According to AM05, In5GeS4 (No. 87) (remark: doubtful: it includes the strain energy of another functional's geometry) has a formation energy from the elements of -0.4 eV per atom.
At the DFT-LDA level, the (100) facet of AuIn6Bi2 (No. 10) (13.4 Å slab) shows a calculated E_gap of 0.0 eV.
According to PET-OMat-S (machine-learned potential), LaZnAsN (No. 160) (remark: without LO-TO splitting) has a top zone-centre optical mode of 514 cm^-1.
At the DFT-LDA level, a Ga dopant on a Si site (Ga_Si) (next to 6 Ca and 3 Sr) in SrCaSi (No. 157) (site fraction 1/9) (remark: doubtful) shows a net μ_spin per cell of 0.001 μ_B and a largest local spin magnetic moment μ_spin of 0.000 μ_B.
At the DFT (PBEsol) level, a F dopant on a C site (F_C) in Mo2GaC (No. 160) (site fraction 1/7) shows a DOS within ~0.4 eV of EF of 0.554 states/eV per atom.
According to HSEsol+SOC, the (001) facet of BiSO3F (No. 11) (12.9 Å slab) has a calculated E_gap of 3.0 eV.
At the PET-OMAD-S+D3(BJ) (machine-learned potential) level, W2Mo3Se10 (No. 8) shows a formation energy from the elements of -0.6 eV per atom.
According to HSE12s, Y2IrNi (No. 38) has a DOS within ~0.2 eV of EF of 0.530 states/eV per atom and an average vF of 4.477 10⁵ m/s.
At the DFT (PBEsol) level, the (110) facet of Nb5Pd4As4 (No. 87) (14.8 Å slab) shows a WF of 4.3 eV.
At the SCAN level, a neutral Ba vacancy (next to 4 Pd and 8 Sn) in Ba2PdSn3 (Fmmm) (24-atom cell) shows a DOS within ~0.4 eV of EF of 0.545 states/eV per atom.
According to optB88-vdW, a Ga dopant on an In site (Ga_In) (site 1 of 3) in AuInBi (No. 156) (site fraction 1/12) (remark: doubtful: it includes the strain energy of another functional's geometry) has a substitution energy of 0.2 eV.
At the r2SCAN meta-GGA level, a (101)-oriented slab of Ti2Ni (~14 Å thick ({310} of the parent cubic lattice), outermost Ti replaced by Nb) shows a WF of 3.5 eV.
According to DFT (PBEsol), HfZrAsP (No. 187) has a V/N of 19 Å³ per atom.
According to r2SCAN meta-GGA, an Au dopant on a Co site (Au_Co) in CoPd2Al3 (No. 123) (site fraction 1/4) has a cell length a of 3.014 Å, a c-axis length of 9.075 Å, a mean distance between the dopant and its 8 nearest neighbours of 2.645 Å and a volume change per atom of 3.307 %.
At the HSE06 hybrid DFT level, BeZn4Te5 (No. 82) shows a calculated E_gap of 2.6 eV.
At the GAM level, the (100) facet of Mn2Fe5 (No. 2) (8.7 Å slab) (remark: doubtful: it includes the strain energy of another functional's geometry) shows a surface energy γ of 2.3 J/m^2.
According to BLYP+D3(BJ), the (110) facet of LaBrI2 (No. 11) (11.6 Å slab) (remark: doubtful: it includes the strain energy of another functional's geometry) has a surface energy γ of 0.5 J/m^2.
At the rev-vdW-DF2 level, Ti2TaP (No. 63) shows a DOS within ~0.4 eV of EF of 0.716 states/eV per atom.
According to DFT-LDA, As substituting for C in Al4CO4 (Cmc21) (1 in 6) has a calculated largest energy gap near the Fermi level of 3.465 eV and a calculated gap between the highest occupied and lowest unoccupied levels of 0.000 eV.
According to r2SCAN meta-GGA, a neutral missing Cl atom (V_Cl) in cesium hexachloroosmate (No. 225) (36-atom cell, μi = μi(pure element)) (remark: doubtful: the cells may differ in a second way, such as a distortion that only some of them made, so their differences needn't come from the stated change) has a formation energy E_f of 2.3 eV.
According to HSE06 hybrid DFT, the (100) facet of Ho2SbO2 (No. 139) (3.8 Å slab) (remark: doubtful: this k-mesh is coarse for a metal) has a WF of 4.7 eV.
According to r2SCAN meta-GGA, the (11-20) facet of NiAgCu2 (No. 160) (5.3 Å slab) (remark: doubtful) has a spin polarisation in the vicinity of the Fermi level of -32.23 %.
At the DFT-LDA level, SnGe3Te4 (No. 6) shows a calculated largest energy gap near the Fermi level of 0.404 eV and a calculated gap between the highest occupied and lowest unoccupied levels of 0.404 eV.
According to PET-MAD-S 1.6 (machine-learned potential), the (10-10) facet of Zr3RhPd2Al3 (No. 189) (12.4 Å slab) has a surface energy γ of 2.0 J/m^2.